Calculated properties

At the r2SCAN on HSE06 geometries level, the (C<sub>i</sub>–Mg<sub>Si</sub>) defect complex in 4H-silicon carbide (4H polytype, charge -1, spin 1/2, on the quasi-cubic site of Si, about Cs symmetry, nucleus: Si with 4 C at 1.82 to 1.91 Å, 3.28 Å from the atom with the most spin, mean of 2 alike) (remark: rough, as it's sensitive to the k-mesh; the isotropic part lacks core polarization) shows an isotropic ²⁹Si hyperfine parameter A<sub>iso</sub> of -12.3 MHz and an axial spin-dipolar term b of the ²⁹Si A-tensor (A∥ = a<sub>iso</sub> + 2b) of -0.10 MHz. According to PBEsol on HSE06 geometries, Zn on Si's site next to interstitial Ni in diamond cubic Si (space group Fd-3m) (charge 0, spin 1, about C3v symmetry, nucleus: Si with 4 Si at 2.35 to 2.37 Å, 4.3 Å from the atom with the most spin, mean of 6 alike) (remark: the ground state is unsure; the isotropic part lacks core polarization) has an isotropic ²⁹Si hyperfine parameter A<sub>iso</sub> of -3.62 MHz and an axial spin-dipolar term b of the ²⁹Si A-tensor (A∥ = a<sub>iso</sub> + 2b) of -1.41 MHz.